rock salt GaN with Be on 8.33% of the cation sites and Ti on 8.33% of the cation sites, stress-free, one quasi-random Ga40Be4Ti4N48 cell; DFT-LDA (remark: not checked against measurements); lattice parameter a: 4.178 Å
rutile-type TiO2 with 1 W on the Ti sublattice and 2 N on the O sublattice per 16-formula-unit cell, lowest arrangement found, stress-free, space group Fmm2, the ideal rutile cell's axes a ≤ b; r2SCAN+rVV10 (remark: not checked against measurements); lattice parameter a: 4.600 Å; b: 4.600 Å; lattice constant c: 2.960 Å; cell volume per formula unit: 31.32 Å3; maximum lattice angle deviation from 90°: 0.2 °
anatase TiO2 co-doped with 3 Ta and 1 Li on Ti sites per 16 formula units, lowest arrangement found, stress-free, space group Pmm2, the ideal anatase cell's axes a ≤ b; r2SCAN+rVV10 (remark: not checked against measurements); lattice parameter a: 3.796 Å; b: 3.823 Å; lattice constant c: 9.577 Å; cell volume per formula unit: 34.74 Å3
wz-ZnO with Ge and compensating vacancies on 2.08% and 2.08% of the cation lattice sites, respectively, stress-free, one quasi-random Zn46GeO48 cell; hybrid DFT (HSE06) (remark: not checked against measurements); lattice parameter a: 3.253 Å; c: 5.218 Å
Mg-Si co-doped h-BN-like AlN (8.33% Mg, 8.33% Si of cation sites), constrained to be planar, clamped to the wurtzite phase's (0001) plane at +1% biaxial strain, one quasi-random Al40Mg4Si4N48 cell; r2SCAN+rVV10 (remark: not checked against measurements); lattice parameter a: 3.140 Å; c: 4.348 Å
In-doped zinc-blende Zn0.67Mg0.33O (12.5% of cation sites) with 6.25% compensating cation vacancies, stress-free, one quasi-random Zn23Mg16In6O48 cell; r2SCAN+rVV10 (remark: not checked against measurements); lattice parameter a: 4.567 Å
ZB GaN containing 8.33% iron (cation basis), stress-free, one quasi-random Ga44Fe4N48 cell; DFT (PBEsol) (remark: not checked against measurements; an electronic state is unsure); lattice parameter a: 4.500 Å
sodium-substituted zincblende Zn0.67Mg0.33O with a cation-site dopant fraction of 8.33% balanced by vacancies at 4.17% of the oxygen positions, stress-free, one quasi-random Zn28Mg16Na4O46 cell; DFT-LDA (remark: not checked against measurements); lattice parameter a: 4.541 Å
polar Pca2₁ HfO2 containing Ho on 12.5% of cation sites together with compensating O-site vacancies on 3.12% of O sites, stress-free, one quasi-random Hf28Ho4O62 cell; DFT (PBEsol) (remark: not checked against measurements); lattice parameter a: 5.240 Å; lattice parameter b: 5.055 Å; c: 5.104 Å
CaTiO3 perovskite (2 Gd_Ca + 1 Ca vacancy per 8 f.u.), lowest arrangement found, stress-free, space group Pm, pseudocubic axes a ≤ b ≤ c; r2SCAN+rVV10 (remark: not checked against measurements); lattice parameter a: 3.801 Å; b: 3.804 Å; lattice constant c: 3.818 Å; cell volume per formula unit: 55.20 Å3
La/Sc co-doped CaTiO3 perovskite (1 La replacing Ca and 1 Sc replacing Ti per 8 f.u.), one quasi-random cell, stress-free, space group P1, pseudocubic axes a ≤ b ≤ c; DFT (PBEsol) (remark: not checked against measurements); lattice parameter a: 3.827 Å; b: 3.841 Å; lattice constant c: 3.844 Å; cell volume per formula unit: 56.50 Å3
Sc/F co-doped BaTiO3 perovskite (1 Sc replacing Ti and 1 F replacing O per 8 f.u.), lowest arrangement found, stress-free, space group Cm, pseudocubic axes a ≤ b ≤ c; DFT (PBEsol) (remark: not checked against measurements); lattice parameter a: 3.992 Å; b: 3.992 Å; lattice constant c: 4.054 Å; cell volume per formula unit: 64.60 Å3; average M–X–M angle between connected octahedra: 172.9 °; maximum lattice angle deviation from 90°: 0.2 °
polar orthorhombic (Pca21) HfO2 with Ca on 6.25% of the cation sites and W on 6.25% of the cation sites, stress-free, one quasi-random Hf28Ca2W2O64 cell; DFT-LDA (remark: not checked against measurements); lattice parameter a: 5.183 Å; lattice parameter b: 4.986 Å; c: 5.009 Å
tetragonal MoSi2 (I4/mmm); DFT (r2SCAN); lattice parameter a: 3.204 Å; lattice constant c: 7.823 Å [experiment: a = 3.203, c = 7.887 Å (MoSi2 type)]
layered hexagonal (held flat) BeO with Mg on 16.7% of the cation sites, stress-free, one quasi-random Be40Mg8O48 cell; DFT (r2SCAN) (remark: not checked against measurements); lattice parameter a: 2.797 Å; c: 5.005 Å
Ce-doped zinc-blende Zn0.67Mg0.33O (2.08% of cation sites) with 2.08% compensating cation vacancies, stress-free, one quasi-random Zn30Mg16CeO48 cell; DFT (r2SCAN) (remark: not checked against measurements); lattice parameter a: 4.558 Å